DFT results

With LDA, we obtain for Ti<sub>3</sub>SiS<sub>8</sub> (space group R-3m) a N(E) within ~0.4 eV of E<sub>F</sub> of 0.279 states/eV per atom.
Calculations on C14 HfOs<sub>2</sub> (+0.75% axial strain in the [11-20] direction) with PBE yield a N(E) within ~0.4 eV of E<sub>F</sub> of 0.902 states/eV per atom, an E<sub>strained</sub> − E<sub>unstrained</sub> of 0.904 meV/atom and a uniaxial tensile stress (negative in compression) of 2.175 GPa.
With PBE, we obtain for Pt3Sb2Se2 (space group I213) (on the lattice of Pt3Bi2Se2) a N(E) within ~0.4 eV of E<sub>F</sub> of 0.323 states/eV per atom.
With PBEsol, we obtain for Ru<sub>2</sub>Si (space group Pnma) a N(E) within ~0.4 eV of E<sub>F</sub> of 0.774 states/eV per atom.
Calculations on NbMo<sub>3</sub>S<sub>8</sub> (space group Imm2) with GFN1-xTB (tight binding) yield a N(E) within ~0.4 eV of E<sub>F</sub> of 0.313 states/eV per atom.
With LDA, we obtain for GeSn<sub>2</sub>Cu<sub>3</sub>O<sub>6</sub> (space group Pmm2) (at p = 6 GPa) a N(E) within ~0.4 eV of E<sub>F</sub> of 0.414 states/eV per atom, an electron spin polarization in an energy window around E<sub>F</sub> of -44.33 % and a max. atomic spin moment m<sub>s</sub> of 0.444 μ_B.
With r2SCAN+D4, we obtain for SrCa<sub>3</sub>Si<sub>8</sub> (space group C222) (-2.4% axial strain in the [010] direction) a N(E) within ~0.4 eV of E<sub>F</sub> of 0.270 states/eV per atom.
Calculations on HfNbTi2O8 (space group Pmmm) (-3.6% biaxial strain in the (001) plane, other dimensions held) with PBEsol yield a N(E) within ~0.4 eV of E<sub>F</sub> of 0.352 states/eV per atom, an E<sub>strained</sub> − E<sub>unstrained</sub> of 64.84 meV/atom and a ⟨σ<sub>∥</sub>⟩ (tension positive) of -27.60 GPa.
Calculations on Ta<sub>3</sub>VS<sub>10</sub> (space group P4mm) with vdW-DF-cx yield a N(E) within ~0.4 eV of E<sub>F</sub> of 0.492 states/eV per atom, an electron spin polarization in an energy window around E<sub>F</sub> of 16.74 % and a max. atomic spin moment m<sub>s</sub> of 0.729 μ_B.
With PBE+D4, we obtain for In<sub>6</sub>Al<sub>2</sub>N<sub>7</sub>As (space group Cm) (+2.25% [001]/[010] shear strain) a N(E) within ~0.4 eV of E<sub>F</sub> of 0.059 states/eV per atom.
Calculations on TiCoTe<sub>4</sub> (space group P2/m) with r2SCAN+rVV10 yield a N(E) within ~0.4 eV of E<sub>F</sub> of 0.494 states/eV per atom.
Calculations on MoSn<sub>3</sub>S<sub>8</sub> (space group R-3m) (under biaxial strain of -1.2% in the (0001) plane) with r2SCAN yield a N(E) within ~0.4 eV of E<sub>F</sub> of 0.449 states/eV per atom, an E<sub>strained</sub> − E<sub>unstrained</sub> of 1.939 meV/atom and a ⟨σ<sub>∥</sub>⟩ (tension positive) of -1.110 GPa.
With LDA, we obtain for VNb2TaO8 (space group P2/m) (-1.5% biaxial strain in the (100) plane) a N(E) within ~0.4 eV of E<sub>F</sub> of 0.487 states/eV per atom, an electron spin polarization in an energy window around E<sub>F</sub> of 28.04 % and a max. atomic spin moment m<sub>s</sub> of 1.596 μ_B.
Calculations on W3VS8 (space group P-6m2) (-2.25% biaxial strain in the (0001) plane) with r2SCAN yield a N(E) within ~0.4 eV of E<sub>F</sub> of 0.102 states/eV per atom, an electron spin polarization in an energy window around E<sub>F</sub> of -31.86 % and a max. atomic spin moment m<sub>s</sub> of 0.871 μ_B.
With vdW-DF-cx, we obtain for Ti<sub>2</sub>NbN<sub>3</sub> (space group Cmcm) a N(E) within ~0.4 eV of E<sub>F</sub> of 0.407 states/eV per atom and a total energy with respect to the I4/mmm-ordered phase of -7.769 meV/atom.
Calculations on WMo<sub>2</sub>VS<sub>8</sub> (space group Pmm2) with rev-vdW-DF2 yield a N(E) within ~0.4 eV of E<sub>F</sub> of 0.240 states/eV per atom.
With PBE, we obtain for TiCo<sub>2</sub>NiSi<sub>2</sub> (space group Pmc2<sub>1</sub>) (+3% axial strain along [100] at fixed cross-section) a N(E) within ~0.4 eV of E<sub>F</sub> of 0.726 states/eV per atom.
Calculations on Ti<sub>7</sub>NiSi<sub>8</sub> (space group Pm) (under biaxial strain of -2.25% in the (001) plane) with PBE yield a N(E) within ~0.4 eV of E<sub>F</sub> of 0.526 states/eV per atom, an E<sub>strained</sub> − E<sub>unstrained</sub> of 11.33 meV/atom and a ⟨σ<sub>∥</sub>⟩ (tension positive) of -6.013 GPa.
With PBE, we obtain for HfNb<sub>5</sub>N<sub>6</sub> (space group Cmmm) a N(E) within ~0.4 eV of E<sub>F</sub> of 0.451 states/eV per atom.
With r2SCAN, we obtain for TiZrS<sub>4</sub> (space group R-3m) (at p = 10 GPa) a N(E) within ~0.4 eV of E<sub>F</sub> of 0.325 states/eV per atom.
With PBEsol, we obtain for HfZr<sub>6</sub>TiN<sub>8</sub> (space group P2/m) (-1.5% axial strain in the [010] direction) a N(E) within ~0.4 eV of E<sub>F</sub> of 0.324 states/eV per atom, an E<sub>strained</sub> − E<sub>unstrained</sub> of 3.159 meV/atom and a uniaxial tensile stress (negative in compression) of -5.816 GPa.
With PBE, we obtain for TiNbN<sub>2</sub> (space group P4/mmm) a N(E) within ~0.4 eV of E<sub>F</sub> of 0.469 states/eV per atom.
Calculations on Fe (space group I4/mmm) with PBEsol yield a N(E) within ~0.4 eV of E<sub>F</sub> of 1.259 states/eV per atom and a max. atomic spin moment m<sub>s</sub> of 1.397 μ_B. Experiment gives Fe (γ, Fm-3m) an ordered moment of 0.7 μB (for Fe, neutron diffraction).
With PBEsol, we obtain for GeSiCSn (space group P3m1) (at p = 12 GPa) (remark: doubtful: the average over energy may be far from the value at the Fermi level itself, and can even change the other way) a N(E) within ~0.4 eV of E<sub>F</sub> of 0.197 states/eV per atom.